## Bi8In3Nb4PO28 [P2/m]
HSE results
formation energy from the elements: -1.70 eV/atom

## TlSeS2 [P1]
vdW-DF3-opt2 results
formation energy from the elements: -0.09 eV/atom

## Cu3InTe4 [I-42m]
r²SCAN results
formation energy from the elements: -0.22 eV/atom

## NaV3O7 [Pnma]
r2SCAN+U results
formation energy from the elements: -2.40 eV/atom

## K3YSi2O7 [P63/mcm]
r²SCAN results
formation energy from the elements: -2.94 eV/atom

## Cu24Ti4Mo3ReSe32 [I-42m]
r²SCAN results
formation energy from the elements: -0.52 eV/atom

## Sr2ZnAsN [P21/m]
r²SCAN results
formation energy from the elements: -1.00 eV/atom

## Y4GaGe3 [Pmm2]
r²SCAN results
formation energy from the elements: -0.94 eV/atom